First-principles data

- pre-reaction complex of the gas-phase ligand exchange ZrCl4 + Ga(CH3)3 → Zr(CH3)Cl3 + Ga(CH3)2Cl, 2S+1 = 1: ωB97X-D3(BJ) r(Zr–Cl) of the scissile bond 2.53 Å, Zr–Cl Mayer BO (bond cleaved in the reaction) 0.65, r(Ga–C) of the scissile bond 2.03 Å, Ga–C Mayer BO (bond cleaved in the reaction) 0.81, zirconium–carbon distance for the bond that the reaction forms 2.69 Å, bond order (Mayer) of the Zr–C bond formed on going from reactants to products 0.31